First-principles data

| Compound | Symmetry | Theory | Remark | Highest Γ phonon frequency (with NAC) [cm-1] |
|---|---|---|---|---|
| 211 MAX phase V2AlC | - | rev-vdW-DF2 | the same as without the splitting, since it is a metal in rev-vdW-DF2 | 704 |
| 2H-SnS2 | P-3m1 | B3LYP | it relaxed far from the starting structure | 345 |
| O3-LiCoO2 | - | r2SCAN+U, harmonic | - | 712 |
| α-Na3PS4 | - | DFT (PBEsol) | - | 551 |